DFT results

1. Bi2SbGaTe6 [Pm, no. 6]: HSE (remark: doubtful: it includes the strain energy of another functional's geometry) formation energy -0.20 eV/atom
2. LaPTe, film, in (010) orientation,, about 8 Å thick, orientation given in the ordered crystal's axes, with sulfur in place of the outermost tellurium: SCAN+rVV10 electron affinity 3.81 eV
3. V2Sn2S3Se5, neutral vacancy on the Se sublattice (v_Se) (site 1 of 5) in a sheet, 36 atoms/cell: r²SCAN net spin moment of the cell 8 μB, largest spin moment on one atom 1.422 μB
4. PtPd3Se8 [C2/m, no. 12]: rev-vdW-DF2 density of states within about 0.4 eV of the Fermi level 0.397 states/eV per atom
5. Ta2V [P4/mmm]: GGA-PBEsol elastic constant C33 287.1 GPa, elastic constant C44 55.85 GPa, Poisson's ratio (Hill average) 0.369, longitudinal speed of sound in a polycrystal 4.445 km/s, transverse speed of sound in a polycrystal 2.023 km/s, elastic Debye temperature 268.5 K
6. MgIn2Te4 [Ama2, no. 40]: HSE volume 36.1 Å³/atom
7. PdIn4 [P4/nbm], (101) surface, 4.3 Å film: LDA work function 4.28 eV
8. CaPt3P [I4mm, no. 107]: PET-OMat-S (machine-learned potential) shear modulus (Hill average) 50.61 GPa, Young's modulus (Hill average) 135.3 GPa, elastic constant C11 188.8 GPa, elastic constant C12 104.5 GPa, elastic constant C13 106.9 GPa, elastic constant C33 236.8 GPa